MnCo3PbSi3 [R3, no. 146] by MACE-MPA-0 (machine-learned potential) => bulk modulus 114 GPa
Mg2GeSiN4 [Pc, no. 7] by PBE+D3 => mean electron effective mass 0.29 electron masses
InGaPAs [R3m, no. 160] by GFN1-xTB (tight binding) => volume 24 Å³ per atom
Mo3WS5Se3 [P3m1, no. 156], (0001)-plane biaxial strain: +0.8% by vdW-DF-C09 => calculated smallest direct gap 1.366 eV
InGaAl2Se6 [R3] by SCAN => mean electron effective mass 0.08 electron masses
Ca2ZrTiO6 [P4mm, no. 99] by rigid-ion Morse (force field) (remark: doubtful: it relaxed to a cell whose proportions differ from the given one's by over 8%) => volume 13 Å³ per atom
Nb3WO8 [C2/m] by PBE (remark: doubtful: it includes the strain energy of another functional's geometry) => formation energy -2.4 eV per atom
Cd3ZnS4 [P-43m, no. 215], (001)-plane biaxial strain: +1% by PBEsol (remark: doubtful) => static dielectric constant 10
Rb2GeS3 [C2/m, no. 12] by PBE => calculated smallest direct gap 2.281 eV
Co2NiSi6 [P-3m1], +1.2% biaxial strain in the (11-20) plane by PBE => lattice constant a 3.817 Å, lattice constant c 9.461 Å, density 4.852 g/cm³, mean distance to the nearest neighbour 2.317 Å, shortest distance from Si to its first shell of neighbours 2.304 Å, longest distance from Si to its first shell of neighbours 2.735 Å
GaInBN3 [P3m1, no. 156] by PBEsol => mean electron effective mass 0.16 electron masses
Ta6CAsN4 [Pm, no. 6], +1% axial strain in the [100] direction by PBE => volume 13 Å³ per atom